Computed values

## La4Pd2Sn5 (C2/m), (110) surface, 8.6 Å film
vdW-DF-C09 results
computed bandgap: 0.00 eV

## Al5Mn (P6322)
HSE06 results
computed bandgap: 0.00 eV